DFT results

r²SCAN predicts that tetragonal Rh$_9$Co$_2$Fe (space group P4/mmm, No. 123) has a site moments (Fe) of 3.39 μB and a site moments (Co) of 2.32 μB.
r²SCAN predicts that cubic RuFePuU (space group F$\bar{4}$3m, No. 216) has a site moments (U) of 0.96 μB, a site moments (Pu) of 4.42 μB, a site moments (Fe) of -2.83 μB and a site moments (Ru) of -0.62 μB.
r²SCAN gives cubic IrCoMnSi (space group F$\bar{4}$3m, No. 216) a site moments (Mn) of 3.42 μB, a site moments (Co) of 1.47 μB and a site moments (Ir) of 0.24 μB.
r²SCAN gives tetragonal NiCo$_4$Sc$_5$ (space group P4/mmm, No. 123) a site moments (Ni) of 0.17 μB.
r²SCAN gives Sr2PdAmO6 (space group P21/c) a site moments (Pd) of 0.11 μB and a site moments (Am) of 4.45 μB.
r²SCAN gives Co3GaC (space group Pm-3m) a site moments (Co) of 0.99 μB and a site moments (Ga) of -0.03 μB.
r²SCAN+U predicts that trigonal VAmLiF$_6$ (space group P$\bar{3}$1c, No. 163) has a site moments (Am) of 5.69 μB and a site moments (V) of 2.06 μB.
r²SCAN gives Hf5MnSn2 (space group I4/mcm) a site moments (Mn) of 2.44 μB.
r²SCAN gives NaCeBe2H8 (space group R-3) a site moments (Ce) of 0.92 μB.
r²SCAN gives orthorhombic Pd$_6$Ni$_6$Y (space group Immm, No. 71) a site moments (Y) of -0.06 μB.
r²SCAN+U+rVV10 predicts that trigonal Cr$_2$Tl$_3$RbCl$_9$ (space group P$\bar{3}$m1, No. 164) has a site moments (Cr) of 3.08 μB.
r²SCAN gives monoclinic Mg$_2$SrBa$_8$ (space group C2/m, No. 12) a site moments (Sr) of -0.06 μB and a site moments (Mg) of -0.04 μB.
r²SCAN+U gives monoclinic CuPb$_2$Li$_2$B$_4$O$_{10}$ (space group C2/c, No. 15) a site moments (Cu) of 0.71 μB.
r²SCAN+rVV10 predicts that triclinic C$_{16}$H$_{20}$CoO$_{10}$ (space group P$\bar{1}$, No. 2) has a site moments (Co) of 2.60 μB.
r²SCAN+rVV10 gives monoclinic VNp$_2$Rb$_3$S$_6$ (space group C2/m, No. 12) a site moments (Np) of 3.41 μB and a site moments (V) of 2.35 μB.
r²SCAN predicts that ScTa5Ru6 (space group Cmmm) has a site moments (Sc) of -0.05 μB.
r²SCAN predicts that hexagonal Al$_3$Pd$_2$FeTi$_3$ (space group P$\bar{6}$2m, No. 189) has a site moments (Ti) of 0.49 μB, a site moments (Fe) of -1.04 μB and a site moments (Pd) of 0.11 μB.
r²SCAN+rVV10 predicts that triclinic C$_{26}$H$_{32}$N$_{10}$NiS$_2$ (space group P$\bar{1}$, No. 2) has a site moments (Ni) of 1.65 μB.
r²SCAN+rVV10 gives C18H20MnN4O6S2 (space group P-1) a site moments (Mn) of 4.12 μB.
r²SCAN predicts that monoclinic Ag$_2$Mg$_3$La$_2$ (space group C2/m, No. 12) has a site moments (La) of 0.05 μB.
r²SCAN+U predicts that monoclinic RhFeNa$_4$O$_6$ (space group C2, No. 5) has a site moments (Fe) of 3.94 μB and a site moments (Rh) of -0.88 μB.
r²SCAN gives trigonal Ru$_2$YBa$_3$O$_9$ (space group P$\bar{3}$m1, No. 164) a site moments (Ru) of 1.32 μB.
r²SCAN+rVV10 predicts that rhombohedral TcH$_6$F$_{12}$ (space group R$\bar{3}$, No. 148) has a site moments (Tc) of 0.52 μB.
r²SCAN+rVV10 predicts that EuCuBi (space group P63/mmc) has a site moments (Eu) of 6.89 μB and a site moments (Bi) of -0.04 μB.